formula & space group & system & method & remark & result \\
\hline
hexagonal ordered In$_{0.5}$Ga$_{0.5}$S$_{0.5}$Se$_{0.5}$ & P6$_3$mc & two-dimensional crystal, 4L & PBE+D3(BJ) & - & calculated lowest direct bandgap 0.903 eV \\
ilmenite-type NiTiO$_3$ & - & (0001) face, slab thickness = 13.6 Å & LDA & - & highest spin moment of any atom 1.374 μB \\
orthorhombic Mg$_3$FeF$_8$ & Cmmm & neutral point defect Va$_{F}$ (site 1 of 3), supercell of 24 atoms & PBEsol & - & mean outward displacement of first-shell atoms from the defect site -0.032 Å; maximum host-atom displacement 0.190 Å \\
ferroelectric LiTaO3 & R3c & (11-20) surface, 5.2 Å film & PBE & - & electron affinity (EA) 2.42 eV \\
rhombohedral Sb$_2$Se$_3$ & - & neutral point defect Li$_{i}$, 35-atom cell, Se-rich growth conditions & r2SCAN+D4 & doubtful: it includes the strain energy of another functional's geometry & energy of formation -0.97 eV \\
cubic AlP & - & - & GFN1-xTB (tight binding) & - & highest zone-center phonon frequency of the computed cell 368.5 cm-1 \\
monoclinic HfSnSO$_3$ & Cm & - & r²SCAN & - & hole conductivity effective mass (directional harmonic mean) 1.704 mₑ \\
tetragonal NaFeAs & P4/nmm & (100) face, slab thickness = 7.9 Å & PBE & doubtful & specific surface energy 1.02 J m-2 \\